compound	space group	method	average distance between C and its 4 nearest neighbours [Å]
Ti2CO6	C222	DFT (PBE)	1.388
Sn$_{2}$Ge$_{5}$C	Pm, no. 6	DFT (PBEsol)	2.185
carborundum	Iba2, no. 45	r2SCAN meta-GGA	1.863